First-principles data

1. α-Al₂O₃, carbon-fluorine pair (C(O)–F(O)), charge +1, spin 1, about C1 symmetry, nucleus: O with 4 Al at 1.86 to 1.98 Å, 2.72 Å from the atom with the most spin: r²SCAN on HSE06 geometries (remark: the ground state is unsure) ¹⁷O nuclear quadrupole coupling e²Qq/h 2.10 MHz, spin density integrated over the atom's Voronoi cell 0.042 electrons
2. m-HfO₂, strontium-tungsten pair (Sr(Hf)–W(Hf)), charge -1, spin 1/2, about C1 symmetry, nucleus: O with 1 W at 1.91 Å, 1 Hf at 2.07 Å and 1 Sr at 2.46 Å, 1.91 Å from the atom with the most spin: DD-PBE0 on HSE06 geometries (remark: the sign means little, as η is near 1) ¹⁷O nuclear quadrupole coupling e²Qq/h -3.23 MHz